Computed values

Compound & Space group & Theory & Result \\
\hline
NdPO$_4$ & P6$_2$22 & r2SCAN meta-GGA & density of states effective mass for electrons 0.83 mₑ; electron effective density of states (Nc) at 300 K 1.9e+19 cm⁻³; CB1–CB2 separation 0.57 eV; hole mass 4.1 mₑ; density of states effective mass of holes 4.1 mₑ; effective density of states in the valence band at 300 K 2.1e+20 cm⁻³ \\
Na2Mg3(SO4)3(OH)2·4H2O & Cmc21 & r2SCAN meta-GGA & VB1–VB2 splitting 0.00 eV \\
Zr$_6$NbRh$_5$ & Immm & r2SCAN meta-GGA & unscreened Drude plasma energy 3.67 eV; minimum principal-axis bare plasma energy ħω_p,min 3.22 eV; position of the lowest plasmon resonance 11.71 eV; Q$_{LSP}$ (−ε′/ε″) at 633 nm 0.26; solar absorptance α$_s$ (opaque) 37 %; fraction of daylight transmitted by a 10-nm-thick film 22 % \\
CuNiS$_2$ & I-42d & r2SCAN meta-GGA & interband ε$_2$ at 3 eV 3.6; interband ε$_2$ at 5 eV 2.1 \\
Cd$_2$Fe$_2$O$_7$ & Fd-3m & HSE06 hybrid DFT & max. abs. magnetic moment per Fe atom (within atomic spheres) 2.81 μB \\
C$_{18}$H$_{14}$F$_6$N$_2$ & P2$_1$/c & r2SCAN+rVV10 & energy above the ground-state hull 297 meV atom⁻¹; cohesive energy of the solid 5.02 eV atom⁻¹; crystal density 1.59 g cm⁻³ \\
PrZnSn & P6$_3$/mmc & r2SCAN meta-GGA & mean atoms-in-molecules (AIM) charge on Pr 1.45 e; mean atoms-in-molecules (AIM) charge on Zn -0.38 e; mean atoms-in-molecules (AIM) charge on Sn -1.07 e \\
NaLa2USe6 & R3 & r2SCAN+rVV10 & V/N 30.4 A^3/atom \\